First-principles data

Task: estimate the DFT-PBEsol result for Cs₂BaCd₂Se₄ in C2/m (+3.6% axial strain in the [100] direction).
Answer: total (electronic + ionic) dielectric constant 12

Task: estimate the DFT-PBEsol result for ZnCd₃S₃Se in P3m1 (1 GPa) (remark: doubtful).
Answer: total (electronic + ionic) dielectric constant 10

Q: What does r2SCAN+D3(BJ) give for Li₂Mg₂TlGaO₆ in C2?
A: The total (electronic + ionic) dielectric constant is 19.

Task: estimate the PBEsol+U result for MgBe₂ZnS₄ in P4̄2m.
Answer: total (electronic + ionic) dielectric constant 8

Q: What does DFT-PBEsol give for Ba3Sc4O9 in R-3m?
A: The total (electronic + ionic) dielectric constant is 31.

Task: estimate the DFT-PBEsol result for CsRb₂Ir₃S₆ in Cm.
Answer: total (electronic + ionic) dielectric constant 11

Q: What does DFT-PBEsol give for Li₂AcAlTe₂SeS in Cm?
A: The total (electronic + ionic) dielectric constant is 16.

Task: estimate the DFT-PBEsol result for 2H-ScCuO2 in P63/mmc (-2% uniaxial strain along [0001]).
Answer: total (electronic + ionic) dielectric constant 13